DFT results

1. surface-fluorinated (-111)-oriented monoclinic HfO2 (fluorine areal density 18.3 nm⁻²), O atom (bonded to C, and to Hf of the surface) of intact adsorbed HCOOH, areal coverage of 0.76 per square nanometer: HSE06 ΔSCF on r2SCAN+rVV10 geometries (remark: its lab check passed, but had no case like this; the surface is metastable, as it has a lower form; a bond of the surface opens) BE(O 1s) relative to E_vac of the surface prior to adsorption (single-line experimental calibration) 539.76 eV, O 1s binding energy shift relative to the substrate peak 1.81 eV
2. amorphous Al2O3 surface with OH at an areal density of 7.2 nm⁻², surface O atom (bonded to H and 2 Al; donating an H bond to O; 2.5 Å below the adsorbate-free surface's top heavy atom) beside intact adsorbed AlMe3, areal coverage of 0.90 per square nanometer: PBEsol ΔSCF on r2SCAN+rVV10 geometries (remark: its lab check passed, but had no case like this; one small patch, and a learned potential made the glass; the surface is metastable, as it has a lower form; at best metastable, as a reacted form is lower; a bond of the surface opens) BE(O 1s) relative to E_vac of the surface prior to adsorption (single-line experimental calibration) 537.88 eV, O 1s binding energy shift relative to the substrate peak 1.83 eV